Calculated properties

Crystal	Symmetry	System	measured	Functional	Remark	Result
stannite-type Cu2ZnGeS4	-	Cd substituting for Ge, 1 in 4	-	DD-RSH-CAM	doubtful	total magnetic moment per cell 0.250 μB; largest atomic spin magnetic moment 0.022 μB
PtAu8	I4/mmm	(0 0 1)-oriented surface, 4.1 Å film	-	EV93	-	DOS within ~0.2 eV of EF 0.323 states/eV per atom
RhCo2Ni	P4mm	(1 1 0)-oriented surface, 3.6 Å film	-	hybrid DFT (HSE06)	-	magnetization M 1.62 Bohr magnetons per atom
Y2AuSi2	-	(100) film, about 10 Å thick (on the ordered crystal's own axes)	-	DFT (LDA)	-	work function Φ 3.34 eV
α″-Fe8N	-	-	Fe8N (phase not stated): formation enthalpy = -11.286 kJ/mol, or -0.012997 eV/atom (298 K)	DFT (PBEsol)	-	formation energy -0.05 eV atom⁻¹
UPdSn	P63/mmc	(10-10)-oriented surface, 8.5 Å film	-	hybrid DFT (HSE06)	-	magnetization M 0.94 Bohr magnetons per atom
Fe3RhCo2	P4/mmm	(1 1 0)-oriented surface, 6.0 Å film	-	DFT (r2SCAN)	-	DOS within ~0.2 eV of EF 0.530 states/eV per atom; spin polarization ratio near the Fermi energy -41.23 %; largest atomic spin magnetic moment 3.221 μB
Cd2ZnSeSTe	Cm	-	-	hybrid DFT (HSE06)	-	calculated energy gap 0.69 eV
ilmenite-type ZnSiO3	-	As substituting for Si, 1 in 8	-	hybrid DFT (HSE06)	-	calculated largest energy gap near the Fermi level 2.978 eV; calculated electronic gap between occupied and empty levels 1.141 eV; total magnetic moment per cell 1 μB; largest atomic spin magnetic moment 0.257 μB
Ta2PdS6	C2/m	Cl substituting for S (site 2 of 3), 1 in 18	-	OFR2	-	DOS within ~0.4 eV of EF 0.167 states/eV per atom
Cu2Sn	P4/nmm	Ge substituting for Sn, 1 in 8	-	HISS	-	DOS within ~0.4 eV of EF 0.248 states/eV per atom
Hf2RhAl3	R-3m	-	-	hybrid DFT (HSE06)	-	elastic constant C33 302.6 GPa; elastic constant C44 102.6 GPa; Poisson's ratio (Hill) 0.233